First-principles data

When an F atom (in F2HN, which has no bond to the surface; bonded to N; one of 2 alike) of reacted NF3 (split into F2HN (with H from the slab, with no bond to the surface) and F (on Si)) on Si(110), with one H on each top Si atom (coverage 0.80 per nm²) is calculated with r2SCAN+rVV10 (remark: other products may be lower), the F–N bond length is 1.41 Å and the z − z(top heavy atom of the adsorbate-free surface) is 3.2 Å.